First-principles data

compound & case & functional & remark & result \\
\hline
H_i near the SiO$_2$/Si(001) interface in model 2 & bonded to 2 Si (charge +1) or 1 Si (charge -1), 0.1 Å into Si from interface 2 & DFT-HSE06 & one site in one model; this method missed its lab check & transition level above valence band of Si (+1/0) 0.63 eV; transition level below conduction band of Si (+1/0) 0.49 eV; transition level above valence band of amorphous SiO2 (+1/0) 4.36 eV; transition level below conduction band of amorphous SiO2 (+1/0) 3.11 eV \\
near-interfacial V_N (F added) in Si$_3$N$_4$/Si(001) & at a depth of 0.1 Å in the Si from interface 1 & HISS & one site in one model; the same calculation in HSE06 missed its lab check & transition level above valence band of Si (+2/+1) 0.20 eV; transition level above valence band of Si (+1/0) 0.37 eV \\
a regular Si-Si bond with added F near the interface of Si4O5N2 on Si(001) & 1.0 Å into the Si from interface 1 & DFT-r2SCAN & one site in one model; one charge is only metastable; the defect moves or rebonds away from this site; the same calculation in HSE06 missed its lab check & transition level above valence band of Si (0/-1) 0.83 eV \\
threefold-coordinated Si atom with one dangling bond and three Si neighbours, near the interface between HfSiO$_4$ and Si(001) & interface 2 (lower Si(001) face in contact with HfSiO$_4$), 0.6 Å into the Si & TASK & one site in one model; one charge is only metastable; the same calculation in HSE06 failed its lab check & transition level above valence band of Si (+1/0) -0.28 eV \\